Pd$_4$Pt$_2$Ge$_3$ in Amm2, no. 38 | DFT (PBEsol) | density of states within about 0.4 eV of the Fermi level 0.229 states/eV per atom | shear modulus (Hill average) 49.21 GPa | Young's modulus (Hill average) 136.0 GPa | highest zone-centre vibration of the computed cell 247.5 cm⁻¹ | Poisson's ratio (Hill average) 0.382 | longitudinal speed of sound in a polycrystal 4.497 km/s
YGaF$_6$ in Fm-3m, no. 225, -1% (001) biaxial strain | HSE06+BSE | binding energy of the lowest direct exciton 2.159 eV | energy of the lowest bright exciton 7.377 eV | refractive index at 589 nm with excitons 1.486
Au6Cu in P4/mmm | r2SCAN meta-GGA | phonon-limited resistivity at 300 K 6.3 μΩ cm
YAgZn$_2$ in Fm-3m, no. 225 | PET-OMat-S (machine-learned potential) | shear modulus (Hill average) 18.66 GPa | Young's modulus (Hill average) 51.52 GPa | Poisson's ratio (Hill average) 0.381 | longitudinal speed of sound in a polycrystal 3.655 km/s | transverse speed of sound in a polycrystal 1.604 km/s | elastic Debye temperature 203.0 K
HfZrRu$_2$P$_2$ in P-4m2, no. 115 | r²SCAN+SOC | density of states within about 0.2 eV of the Fermi level 1.091 states/eV per atom
NaCu$_2$AsTe$_4$ in I-42m, no. 121 | r2SCAN meta-GGA | formation energy -0.20 eV/atom
Ti$_4$NbMo$_3$C$_4$ in R3m, no. 160 | DFT (PBEsol) | volume 12.6 Å³/atom
BaLi$_2$AlS$_4$ in I222, no. 23 | vdW-DF-C09 | volume 22.0 Å³/atom